Simulation summary

D019 trititanium aluminide, Cr dopant on an Al site (Cr_Al), 1 in 6 / vdW-DF-C09 (remark: doubtful: the moment doesn't fit the electron count, so bands are partly filled on this k-mesh) / net magnetic moment of the simulation cell (spin only): 2.194 Bohr magnetons / max. atomic spin moment m_s: 2.446 Bohr magnetons
calcium magnesium nitride (P-3m1), Si dopant on a N site (Si_N), 1 in 12 / N12 / net magnetic moment of the simulation cell (spin only): 1.001 Bohr magnetons / max. atomic spin moment m_s: 0.187 Bohr magnetons
breyite (CaSiO3) (P-1), Bi substituting for Ca (site 1 of 3), 1 in 6 / r2SCAN-L / net magnetic moment of the simulation cell (spin only): 1 Bohr magnetons / max. atomic spin moment m_s: 0.461 Bohr magnetons
alpha-nickel molybdate (C2/m), Nb dopant on a Mo site (Nb_Mo) (site 2 of 2), 12.5% Nb / DFT (r2SCAN) / net magnetic moment of the simulation cell (spin only): 15 Bohr magnetons / max. atomic spin moment m_s: 1.657 Bohr magnetons
Co3NRh (Pm-3m), neutral antisite Co on the Rh sublattice (Co_Rh), 40-atom cell / hybrid DFT (HSE06) / net magnetic moment of the simulation cell (spin only): 55.53 Bohr magnetons / max. atomic spin moment m_s: 2.100 Bohr magnetons
w-boron nitride (P6_3mc), Fe dopant on a B site (Fe_B), 1 in 36 / r2SCAN+rVV10 / net magnetic moment of the simulation cell (spin only): 5 Bohr magnetons / max. atomic spin moment m_s: 3.472 Bohr magnetons
Ni3Ru5 (P3m1), Cu dopant on a Ru site (Cu_Ru) (site 2 of 5), 5% Cu / DFT (r2SCAN) (remark: doubtful) / net magnetic moment of the simulation cell (spin only): 4.7 Bohr magnetons
Al5Mn2Y (I4/mmm), neutral antisite Y on the Al sublattice (Y_Al) (12-fold site), 32-atom cell / DFT-PBEsol (remark: doubtful) / net magnetic moment of the simulation cell (spin only): 16.13 Bohr magnetons
wolframite-type scandium niobate (P2/c), In dopant on a Nb site (In_Nb), 1 in 4 / DFT (r2SCAN) / net magnetic moment of the simulation cell (spin only): 2 Bohr magnetons / max. atomic spin moment m_s: 0.715 Bohr magnetons
Al2B3N6Sc (Cm), Ge dopant on an Al site (Ge_Al) (site 2 of 2), 1 in 6 / r2SCAN+rVV10 / net magnetic moment of the simulation cell (spin only): 1 Bohr magnetons / max. atomic spin moment m_s: 0.183 Bohr magnetons
Ba2S4V (I4/mmm), Nb dopant on a vanadium site (Nb_V), 1 in 5 / DFT (r2SCAN) / net magnetic moment of the simulation cell (spin only): 4.94 Bohr magnetons / max. atomic spin moment m_s: 1.231 Bohr magnetons
magnesium cyanamide (R-3m), Y dopant on a Mg site (Y_Mg), 1 in 16 / DFT-PBEsol (remark: doubtful) / net magnetic moment of the simulation cell (spin only): 0.440 Bohr magnetons / max. atomic spin moment m_s: 0.044 Bohr magnetons
Al2MgSe4 (I-42m), Sb dopant on a Se site (Sb_Se), 1 in 20 / MS1 / net magnetic moment of the simulation cell (spin only): 0.998 Bohr magnetons / max. atomic spin moment m_s: 0.299 Bohr magnetons
InAl2As2Sb (P3m1), neutral Sb vacancy (next to 1 Al and 3 In), 48-atom cell / SCAN+rVV10 / net magnetic moment of the simulation cell (spin only): 0.942 Bohr magnetons / max. atomic spin moment m_s: 0.068 Bohr magnetons
PtPdF5 (C2/c), Ir substituting for Pt, 1 in 4 / DFT-PBEsol (remark: doubtful) / net magnetic moment of the simulation cell (spin only): 0.388 Bohr magnetons
B2F8Mg (C2/m), neutral B vacancy (V_B), 33-atom cell / rVV10 / net magnetic moment of the simulation cell (spin only): 1 Bohr magnetons / max. atomic spin moment m_s: 0.483 Bohr magnetons
h-BTO, Cr dopant on a Ti site (Cr_Ti) (site 1 of 2), 1 in 6 / DFT-PBEsol / net magnetic moment of the simulation cell (spin only): 2 Bohr magnetons / max. atomic spin moment m_s: 1.834 Bohr magnetons
As4GaIn3 (P-4m2), neutral As vacancy (V_As) (site 4 of 5), 32-atom cell / r2SCAN+D4 (remark: doubtful) / net magnetic moment of the simulation cell (spin only): 0.481 Bohr magnetons / max. atomic spin moment m_s: 0.051 Bohr magnetons
CuLi5O4 (C2/m), Cd dopant on a Cu site (Cd_Cu), 1 in 7 / r2SCAN+D4 / net magnetic moment of the simulation cell (spin only): 1 Bohr magnetons / max. atomic spin moment m_s: 0.190 Bohr magnetons
NbO5V (Pnma), Ir dopant on a Nb site (Ir_Nb), 1 in 4 / DFT-PBEsol (remark: doubtful: the moment doesn't fit the electron count, so bands are partly filled on this k-mesh) / net magnetic moment of the simulation cell (spin only): 1.5 Bohr magnetons / max. atomic spin moment m_s: 0.566 Bohr magnetons
AuCl3Fr4 (Cmmm), neutral Au vacancy (V_Au), 32-atom cell / DFT (r2SCAN) / net magnetic moment of the simulation cell (spin only): 1 Bohr magnetons / max. atomic spin moment m_s: 0.022 Bohr magnetons
Cl6K2NaSb (R3), neutral K vacancy (V_K) (site 1 of 2), 30-atom cell / DFT (LDA) / net magnetic moment of the simulation cell (spin only): 1 Bohr magnetons / max. atomic spin moment m_s: 0.223 Bohr magnetons
LiLa2FeO6 (R-3), Ga substituting for Fe, 1 in 4 / DFT (r2SCAN) (remark: not the ground state) / net magnetic moment of the simulation cell (spin only): 7 Bohr magnetons / max. atomic spin moment m_s: 2.483 Bohr magnetons
NaP2S6Sb (P2_1), Ge dopant on a P site (Ge_P) (site 1 of 2), 1 in 8 / DFT-PBEsol (remark: doubtful: the moment doesn't fit the electron count, so bands are partly filled on this k-mesh) / net magnetic moment of the simulation cell (spin only): 0.501 Bohr magnetons / max. atomic spin moment m_s: 0.052 Bohr magnetons
O12Pb3SrTi4 (Amm2), Sb dopant on a Pb site (Sb_Pb) (site 1 of 3), 1 in 6 / PBEsol+U (remark: doubtful: the moment doesn't fit the electron count, so bands are partly filled on this k-mesh) / net magnetic moment of the simulation cell (spin only): 0.779 Bohr magnetons / max. atomic spin moment m_s: 0.227 Bohr magnetons
Cd3O7Zn4 (R3m), neutral Zn vacancy (V_Zn) (site 3 of 4), 42-atom cell / DFT (r2SCAN) / net magnetic moment of the simulation cell (spin only): 1.994 Bohr magnetons / max. atomic spin moment m_s: 0.341 Bohr magnetons
Cs2NaVO4 (P21/m), neutral Cs vacancy (7-fold site), 32-atom cell / DFT (r2SCAN) / net magnetic moment of the simulation cell (spin only): 1 Bohr magnetons / max. atomic spin moment m_s: 0.146 Bohr magnetons
Ge8Si3Sn (P3m1), P dopant on a Ge site (P_Ge) (site 1 of 8), 1 in 32 / DFT-PBEsol (remark: doubtful: the moment doesn't fit the electron count, so bands are partly filled on this k-mesh) / net magnetic moment of the simulation cell (spin only): 0.587 Bohr magnetons / max. atomic spin moment m_s: 0.032 Bohr magnetons
β-tellurium trioxide, Be dopant on a Te site (Be_Te), 1 in 8 / DFT (r2SCAN) / net magnetic moment of the simulation cell (spin only): 4 Bohr magnetons / max. atomic spin moment m_s: 0.579 Bohr magnetons
La2O6PtZn (C2/m), Ga dopant on a Zn site (Ga_Zn), 1 in 4 / r2SCAN+D3(BJ)-ATM (remark: doubtful: the moment doesn't fit the electron count, so bands are partly filled on this k-mesh) / net magnetic moment of the simulation cell (spin only): 0.850 Bohr magnetons / max. atomic spin moment m_s: 0.231 Bohr magnetons
Mg2N3P (Cmc2_1), Re dopant on a Mg site (Re_Mg), 1 in 16 / DFT-PBEsol / net magnetic moment of the simulation cell (spin only): 3 Bohr magnetons
Al4As3Sb (I-42m), Sn dopant on a Sb site (Sn_Sb), 1 in 4 / DFT-PBEsol (remark: doubtful) / net magnetic moment of the simulation cell (spin only): 0.259 Bohr magnetons / max. atomic spin moment m_s: 0.065 Bohr magnetons